{"formula": "tetragonal SrZrO3", "sg": "I4/mcm", "case": "-2% uniaxial strain along [110]", "xc": "rigid-ion Morse (force field)", "strain energy per atom [meV atom⁻¹]": 5.774, "uniaxial normal stress (compression negative) [GPa]": -6.703}
{"formula": "copper sulfide Cu₂S", "sg": "#224", "case": "+3% biaxial strain in (001), no Poisson relaxation", "xc": "MACE-MPA-0 (machine-learned potential)", "strain energy per atom [meV atom⁻¹]": 14.09, "mean in-plane stress σ∥ (positive = tensile) [GPa]": 3.470}
{"formula": "zinc cadmium telluride ZnCd₃Te₄", "sg": "#215", "case": "-1.2% uniaxial deformation along [110]", "xc": "MACE-MPA-0 (machine-learned potential)", "strain energy per atom [meV atom⁻¹]": 0.595, "uniaxial normal stress (compression negative) [GPa]": -0.455}
{"formula": "InAlN2", "sg": "P3m1", "case": "-0.8% biaxial strain in the (0001) plane", "xc": "WC", "strain energy per atom [meV atom⁻¹]": 1.659, "mean in-plane stress σ∥ (positive = tensile) [GPa]": -2.600}
{"formula": "sphalerite-type CdSe", "case": "under +1.5% shear between [001] and [110]", "xc": "PET-OMat-S (machine-learned potential)", "strain energy per atom [meV atom⁻¹]": 0.444, "σ_shear [GPa]": 0.321}
{"formula": "Fe2CoPd", "sg": "P4/mmm", "case": "-0.8% uniaxial strain along [100]", "xc": "EAM (force field)", "strain energy per atom [meV atom⁻¹]": 0.118, "uniaxial normal stress (compression negative) [GPa]": -0.435}
{"formula": "monoclinic K₂SnBr₆", "case": "-0.5% equibiaxial strain in (001)", "xc": "PBEsol", "strain energy per atom [meV atom⁻¹]": 0.088, "mean in-plane stress σ∥ (positive = tensile) [GPa]": -0.059}
{"formula": "sulvanite Cu₃NbS₄", "sg": "#215", "case": "+1% uniaxial deformation along [001]", "xc": "r2SCAN", "strain energy per atom [meV atom⁻¹]": 0.508, "uniaxial normal stress (compression negative) [GPa]": 0.959}
{"formula": "Mg₂SSe", "sg": "#156", "case": "+2% uniaxial deformation along [0001]", "xc": "r2SCAN+D3(BJ)", "strain energy per atom [meV atom⁻¹]": 1.741, "uniaxial normal stress (compression negative) [GPa]": 1.234}
{"formula": "GaAl2N3", "sg": "P-3m1", "case": "+3.6% biaxial strain in the (10-10) plane", "xc": "PET-OMAD-S (machine-learned potential)", "strain energy per atom [meV atom⁻¹]": 37.33, "mean in-plane stress σ∥ (positive = tensile) [GPa]": 17.48}
{"formula": "gallium aluminum nitride GaAl₃N₄", "sg": "#215", "case": "-3% equibiaxial strain in (001)", "xc": "PBEsol", "strain energy per atom [meV atom⁻¹]": 17.82, "mean in-plane stress σ∥ (positive = tensile) [GPa]": -9.200}
{"formula": "Cd₄Hg₂SeS₅", "sg": "#156", "case": "+1.5% equibiaxial strain in (112̄0)", "xc": "revPBE+D3(BJ)", "remark": "doubtful: it includes the strain energy of another functional's geometry", "strain energy per atom [meV atom⁻¹]": 1.330}
{"formula": "magnesium zinc oxide MgZnO₂", "sg": "#5", "case": "[010] axis strained by +1.5%, remaining dimensions unchanged", "xc": "MACE-MPA-0 (machine-learned potential)", "strain energy per atom [meV atom⁻¹]": 1.278, "uniaxial normal stress (compression negative) [GPa]": 2.207}
{"formula": "barium titanium tin oxide Ba₂TiSnO₆", "sg": "#225", "case": "-2.4% equibiaxial strain in (001)", "xc": "PBEsol", "strain energy per atom [meV atom⁻¹]": 17.61, "mean in-plane stress σ∥ (positive = tensile) [GPa]": -9.026}
{"formula": "Ti₄CN₃", "sg": "#65", "case": "+1% equibiaxial strain in (001)", "xc": "GFN1-xTB (tight binding)", "strain energy per atom [meV atom⁻¹]": 2.779, "mean in-plane stress σ∥ (positive = tensile) [GPa]": 4.148}
{"formula": "lanthanum yttrium aluminum oxide LaYAl₂O₆", "sg": "#155", "case": "-0.75% equibiaxial strain in (101̄0)", "xc": "r2SCAN", "remark": "doubtful: the cells may differ in a second way, such as a distortion that only some of them made, so their differences needn't come from the stated change", "strain energy per atom [meV atom⁻¹]": 0.349, "mean in-plane stress σ∥ (positive = tensile) [GPa]": -4.290}